DFT (r2SCAN) predicts that CoB (Pnma) (shear strain of +4.5% between the [001] and [010] directions) has a density of states within about 0.2 eV of the Fermi level of 0.206 states/eV per atom, an energy relative to the unstrained cell of 10.88 meV/atom and a shear stress of 10.19 GPa.
hybrid DFT (HSE06) gives Cs<sub>2</sub>Cd<sub>2</sub>SSe<sub>2</sub> (C2/m) a lattice constant a of 14.53 Å, a lattice constant b of 4.452 Å, a lattice constant c of 8.811 Å, a density of 4.702 g/cm³, a mean distance to the nearest neighbour of 2.810 Å and a β of the conventional cell of 122.5 °.
DFT (r2SCAN) predicts that NbSi5C6 (P3m1) has a density of 3.848 g/cm³, a mean distance to the nearest neighbour of 1.907 Å, a lattice constant a of 3.117 Å, a lattice constant c of 15.66 Å and a mean distance from the Nb site to its 4 nearest neighbours of 2.073 Å.
DFT (r2SCAN) gives alpha-GeTe (R3m) (+1% biaxial strain in the (0001) plane) an energy relative to the unstrained cell of 1.574 meV/atom and a mean in-plane stress, positive in tension of 0.894 GPa.
GW (G0W0 from r2SCAN) predicts that RbTaF6 (Fm-3m) (+2% uniaxial strain along [111]) has a theoretical smallest direct gap of 11.42 eV.
DFT (r2SCAN) gives K2HSeI (P21/m) a static permittivity of 5.4.
DFT-LDA gives TaIrAl (P-62m) a density of states within about 0.2 eV of the Fermi level of 0.397 states/eV per atom.
DFT (PBEsol) gives Li<sub>2</sub>MgGeTe<sub>4</sub> (I-4) ((001)-plane biaxial strain: +2%) a static permittivity of 9.6.
SCAN+rVV10 gives ZnGa<sub>2</sub>Se<sub>3</sub>S (Cm) (remark: doubtful: it includes the strain energy of another functional's geometry) an energy of mixing from ZnGa2Se4 and ZnGa2S4 in the I-42m structure of 5.361 meV/atom.
hybrid DFT (HSE06) predicts that Mn2GaSi (Cmmm) has a density of states within about 0.4 eV of the Fermi level of 0.457 states/eV per atom, a spin polarisation near the Fermi level of -37.96 % and a largest spin moment on one atom of 4.170 μB.
PET-MAD-S 1.6 (machine-learned potential) predicts that CuPtSb (F-43m) has a bulk modulus of 119 GPa.
DFT (r2SCAN) gives Ti5Pd3 (P4/mmm) an energy of formation of -0.47 eV/atom.